{"compound": "amorphous ternary oxide containing indium and gallium in a mole ratio of 1 to 5", "system": "17 non-hydroxyl O atoms (those within 4 Å of the defect) at interstitial H (charge -1; as a hydroxyl; nearest metals Ga at 2.6 Å, In at 2.7 Å, Ga at 2.8 Å, Ga at 2.9 Å and Ga at 3.2 Å)", "method": "r2SCAN", "remark": "not checked against measurements; a learned potential made the glass; metals trap two of the electrons, and in HSE06 such forms are almost never as stable as charge +1; includes a lasting rearrangement of the glass; without the cell's charged background, about 0.2 eV higher per unit of positive charge", "initial-state contribution to the mean oxygen 1s binding-energy shift from the same atoms in the absence of the defect [eV]": 0.04}
{"compound": "Ni₂Al₃", "space_group": "P3̄m1, #164", "system": "Sc solute, rich limits from the elemental reference phases or the onset of spontaneous vacancy formation, neglecting secondary compound phases", "method": "PBEsol on r²SCAN geometries", "remark": "the same calculation in r2SCAN missed its lab check; may not be converged with the cell's size; this route is in doubt", "Ni-rich equilibrium activation enthalpy of diffusion via V_Ni, with its most stable site as the zero of energy [eV]": 6.57, "equilibrium Ea for Ni-vacancy-assisted diffusion from the ground-state site, Al-rich [eV]": 2.43}
{"compound": "the reaction Ir(CH2CHCH2)3* → Ir(CH2CHCH2)2* + CH2CHCH2* on Ir(111) precovered with 7.4 O per nm²", "system": "1.61 nm² cell", "method": "r²SCAN+rVV10//rev-vdW-DF2", "remark": "the same calculation in rev-vdW-DF2 missed its lab check on clean surfaces' barriers; any barrier to entering the layer is left out", "transition-state energy referenced to the vapour-phase reactant [eV]": -1.43}
{"compound": "InAl₃As₄", "space_group": "P4̄3m, #215", "system": "Sn replacing In (Sn_In), chemically ordered alloy", "method": "DD-RSH-CAM", "remark": "a less sure level; may be too deep; a charge may not be stable; this method missed its lab check", "(+1/0) charge transition level above the VBM [eV]": 2.07, "(+1/0) charge transition level below the CBM [eV]": 0.18, "(0/−1) charge transition level above the VBM [eV]": 2.17, "(0/−1) charge transition level below the CBM [eV]": 0.09}
{"compound": "α-cristobalite SiO2(101) with 4.9 single silanols per nm²", "system": "band of the O-H stretch of weakly hydrogen-bonded OH bonded to Si (one mode per cell) at the reacting site before the step O-SiMe3* + MgCp2 → O-Mg(C5H5)* + Si(C5H5)Me3 (earlier: SiMe3(NMe2) binds at O-H and loses NMe2 as HNMe2), 1.6 nm² cell", "method": "PBEsol", "remark": "not checked against measurements", "out-of-plane IR intensity per cell [km/mol]": 0.6}
{"compound": "H_i point defect near the interface of a-Al₂O₃ on a-SiO₂", "system": "on the a-Al₂O₃ side, 3.0 Å from interface 1, bonds: 1 O at charge +1, 2 Al at charge -1", "method": "HSE06", "remark": "one site in one model; a metastable level; includes a wider rearrangement of the stack; the H stays a proton, with its electrons on the stack's own atoms; its depth differs with its charge; this method missed its lab check; includes rebonding", "vertical defect level above the valence band edge of amorphous Al₂O₃, charge state 0 to +1 [eV]": 1.32, "lattice relaxation energy following the vertical 0 → +1 transition [eV]": 3.39, "mass-weighted structural difference between the equilibrium geometries in charge states +1 and 0 [amu^½ Å]": 18.9}
{"compound": "amorphous In-Zn oxide (In:Zn = 2:1)", "system": "O atom (bonded to 2 In and 2 Zn; 3.59 Å from the defect) at interstitial H (charge +1; as a hydroxyl; nearest metals Zn at 2.4 Å, In at 2.6 Å, In at 2.8 Å, In at 2.8 Å and In at 3.4 Å)", "method": "r2SCAN", "remark": "such values missed their lab check; a learned potential made the glass; includes a lasting rearrangement of the glass", "nuclear quadrupole coupling constant C_Q of ¹⁷O [MHz]": -2.52, "electric-field-gradient (EFG) asymmetry η": 0.62}
{"compound": "dissociation step N₂H₄(ad) → 2 NH₂(ad) on Mo(110) initially covered with 2.3 × 10¹⁴ acac per cm²", "system": "1.75 nm² cell, acac: acetylacetonate", "method": "harmonic transition-state theory on r²SCAN+rVV10//rev-vdW-DF2", "remark": "the same calculation in rev-vdW-DF2 missed its lab check on clean surfaces' barriers; the layer rearranges into a lower form than its reference; the layer has a lower arrangement that the search missed", "base-10 logarithm of the per-site reverse rate constant in s⁻¹ at 300 °C and unit coverages": -13.9}
{"compound": "periclase (MgO)", "system": "B-Ti pair (B_Mg–Ti_Mg), charge +1, spin 1, about C1 symmetry, nucleus: Ti with 6 O at 2.08 to 2.25 Å, part of the defect and with the most spin", "method": "r²SCAN on HSE06 geometries", "remark": "transition-metal guests' couplings missed their lab check; much of the isotropic part may be the PAW potential's error; the orbital term is left out, and may be large; in a test radical the isotropic part was over 25% off the all-electron value", "A_iso(⁴⁷Ti) [MHz]": 20.2}
{"compound": "substitutional nitrogen (N_O) with additional hydrogen near the a-Al₂O₃/a-InGaZn₄O₇ heterointerface", "system": "6.4 Å deep in a-InGaZn₄O₇, measured from interface 1", "method": "HSE06", "remark": "one site in one model; includes a wider rearrangement of the stack; this method missed its lab check", "E(+5/+3) − EV, with EV of amorphous InGaZn₄O₇ [eV]": 1.23}
{"compound": "second transition state for Mo–O bond cleavage in MoO₂(OH)-OMoO₂OH (MoO₃ cluster model) by H₃PO₄ in aqueous solution", "system": "1 further explicit water, etchant at 1 mol/L, a path on which the metal first binds the new group; at this point: Mo-O breaks and H transfer", "method": "B3LYP-D4/C-PCM", "Mo-O bond distance (bond to the leaving group) [angstrom]": 2.201, "unsigned wavenumber of the imaginary mode [1/cm]": 583}
{"compound": "gaseous InCl(OH)2", "system": "name: chlorodihydroxoindium", "method": "binary-encounter-Bethe (BEB) theory on G0W0 levels//ωB97X-D3(BJ)", "remark": "not checked against measurements", "position of the maximum in the electron ionisation cross-section [eV]": 86}
{"compound": "clean Al(111)", "system": "ordered monolayer of the carboxylic acid C19H38O2 (R-COOH → RCOO* + ½ H2, R = octadecyl), packing density 4.15 molecules/nm², 2 per supercell", "method": "r²SCAN+rVV10 on rev-vdW-DF2 geometries", "remark": "not checked against measurements", "work function of the bare surface [eV]": 4.15}
{"compound": "HfZrO₄", "space_group": "Pc, #7", "system": "Pt replacing Hf (Pt_Hf), polar orthorhombic phase, Hf and Zr in alternate (001) planes, charge -3, spin 1/2, about C1 symmetry, nucleus: Pt with 3 O at 2.00 to 2.26 Å, 1 Zr at 2.77 Å and 1 Hf at 2.94 Å, part of the defect and with the most spin", "method": "r²SCAN on HSE06 geometries", "remark": "this charge is never the stable one", "net unpaired spin inside the atomic Voronoi polyhedron [electrons]": 0.640}
{"compound": "VN", "space_group": "P6̄m2, #187", "system": "vacancy-assisted Mg migration, V-site substitutional–vacancy pair, vacancy also on the V site", "method": "r2SCAN", "remark": "not checked against measurements; a structure wasn't relaxed in its final electronic state", "solute–vacancy binding energy (positive = attractive) [eV]": 0.57}
{"compound": "Ge•(Si₂Ge) dangling bond near the relaxed Si₀.₅Ge₀.₅(001)/SiO₂ boundary", "system": "0.5 Å into the Si0.5Ge0.5 from interface 2, total charge 0, reaction: Ge-H + HCl → Ge-Cl + H2", "method": "r²SCAN + transition-state theory with a kT/h prefactor", "remark": "one path at one site in one model; not checked against measurements", "log10(k_rev/s⁻¹) with zero-point energy correction at 125 °C": -0.5, "log10(k_rev/s⁻¹) with zero-point energy correction at 400 °C": 5.2}